| Formula | Space group | Case | Theory | Result | measured |
|---|---|---|---|---|---|
| Co1 Rh1 | C2/m | - | DFT (PBEsol) | unit-cell edge length a 9.410 Å; lattice parameter b 2.622 Å; lattice parameter c 4.461 Å; mass density 11.04 g/cm^3; average nearest-neighbor distance ⟨dNN⟩ 2.529 Å; angle between the a and c axes of the conventional cell 117.8 deg | - |
| InAlN2 | Cm | C substituting for N (next to 3 Al and 1 In), under +1% of biaxial strain in the (10-10) plane (on the ordered crystal's own axes), 1 in 16 | DFT (PBEsol) | unit-cell edge length a 5.692 Å; lattice parameter b 3.340 Å; lattice parameter c 5.503 Å; average bond length at the dopant site (4 nearest neighbors) 2.051 Å; change in average atomic volume 0.153 % | - |
| As2 Ga3 Sb1 | P3m1 | S at the Sb position (site 2 of 2), 1/6 substitution | r2SCAN meta-GGA | unit-cell edge length a 4.125 Å; lattice parameter c 20.02 Å; average bond length at the dopant site (4 nearest neighbors) 2.487 Å; change in average atomic volume -0.749 % | - |
| ScVSn2 | Pmn21 | - | DFT (PBEsol) | unit-cell edge length a 4.242 Å; lattice parameter b 7.078 Å; lattice parameter c 5.477 Å; mass density 6.731 g/cm^3; average nearest-neighbor distance ⟨dNN⟩ 2.754 Å; smallest interatomic separation 2.706 Å | - |
| Fe1 Ni1 | Pmmn | - | DFT (PBEsol) | unit-cell edge length a 2.504 Å; lattice parameter b 3.402 Å; lattice parameter c 5.072 Å; mass density 8.803 g/cm^3; average nearest-neighbor distance ⟨dNN⟩ 2.434 Å; smallest interatomic separation 2.434 Å | Fe1 Ni1 (tetrataenite, P4/mmm): density = 8.28 g/cm³ |
| Ni1 Si2 Ti1 | Pmmm | +1.5% biaxial strain in the (010) plane, {110} in the parent tetragonal cell | DFT (PBEsol) | unit-cell edge length a 3.547 Å; lattice parameter b 3.691 Å; lattice parameter c 3.838 Å | - |
| C2 Ge1 Si1 | R3m | - | DFT (PBE) | unit-cell edge length a 3.172 Å; lattice parameter c 16.26 Å | - |
| Al1 As2 In6 P5 | R3m | Si at the In position (site 3 of 6), 5.56% Si-doped | DFT (PBE) | unit-cell edge length a 4.196 Å; lattice parameter c 72.00 Å; average bond length at the dopant site (4 nearest neighbors) 2.366 Å; change in average atomic volume -0.911 % | - |